Simulation summary

r2SCAN+D3(BJ) run on TiS3 in P21/m, ultrathin sheet, 1-layer finished: theoretical E_g^dir = 0.527 eV [lab value: bulk TiS3 (P21/m): band gap = 1.3 eV]